Computed values

[r2SCAN] 4H-Ag (space group P63/mmc), +1% uniaxial strain along [11-20] (remark: doubtful): maximum first-shell bond length around silver = 2.920 Å
[r2SCAN] orthorhombic AgScInAl (space group Pmmm): maximum first-shell bond length around silver = 3.018 Å
[r2SCAN] monoclinic Ni3AgSb2Bi (space group Cm), +0.75% uniaxial deformation along [001]: maximum first-shell bond length around silver = 3.357 Å, mean lateral strain ε_lat = -0.277 %
[r2SCAN] orthorhombic Ag2O3 (disilver trioxide) (space group Fdd2), (100)-plane biaxial strain: +1%: maximum first-shell bond length around silver = 2.047 Å, perpendicular strain ε⊥ along the (100) normal = -0.742 %
[HSE06] orthorhombic Ag2GeSSe2 (space group Cmc21), (001)-plane biaxial strain: +2.4%: maximum first-shell bond length around silver = 2.783 Å, perpendicular strain ε⊥ along the (001) normal = -2.119 %
[HSE06] triclinic Ag2Zn2AlGaSe6 (space group P1), -3% uniaxial deformation along [010]: maximum first-shell bond length around silver = 2.655 Å, mean lateral strain ε_lat = 1.009 %
[r2SCAN] monoclinic Ag9Cu (space group C2/m), +2% uniaxial deformation along [001]: maximum first-shell bond length around silver = 3.102 Å, mean lateral strain ε_lat = -0.774 %
[PBEsol] triclinic Co9AgCu2 (space group P-1), (001)-plane biaxial strain: -1%: maximum first-shell bond length around silver = 2.578 Å, perpendicular strain ε⊥ along the (001) normal = 1.162 %
[r2SCAN] monoclinic K4CuAgSbBi (space group Cm), +0.5% uniaxial deformation along [001]: maximum first-shell bond length around silver = 3.313 Å, mean lateral strain ε_lat = -0.136 %
[r2SCAN] Ag7Zn3 (space group C2/m), -3% biaxial strain in the (001) plane: maximum first-shell bond length around silver = 2.981 Å, perpendicular strain ε⊥ along the (001) normal = 4.599 %
[r2SCAN] orthorhombic Yb2AgAuIn4 (space group Amm2), -1.5% uniaxial deformation along [010]: maximum first-shell bond length around silver = 3.236 Å, mean lateral strain ε_lat = 0.600 %
[r2SCAN] monoclinic Ag4Au5Zn (space group P2/m), +0.5% uniaxial deformation along [100]: maximum first-shell bond length around silver = 3.133 Å
[r2SCAN] orthorhombic AgCd2GaS4 (space group Pmn21), -1.2% uniaxial deformation along [001]: maximum first-shell bond length around silver = 2.573 Å, mean lateral strain ε_lat = 0.402 %
[r2SCAN] orthorhombic Ru4Cu3Ag2 (space group Imm2), P = 8 GPa: maximum first-shell bond length around silver = 2.798 Å, volumetric change = -3.537 %
[r2SCAN+D3(BJ)] triclinic C6H14AgN4O12 (space group P-1), (001)-plane biaxial strain: +1%: maximum first-shell bond length around silver = 2.186 Å, perpendicular strain ε⊥ along the (001) normal = -0.773 %
[r2SCAN] monoclinic NiPtAg4Cu10 (space group Pm), +1.5% uniaxial deformation along [001]: maximum first-shell bond length around silver = 2.911 Å, mean lateral strain ε_lat = -0.399 %